Simulation summary

Q: What does GGA-PBEsol give for Hf₃ZrSiCN₂ in P1 ((2,2) superlattice)?
A: The mean distance from Si to its 6 nearest neighbours is 2.632 Å.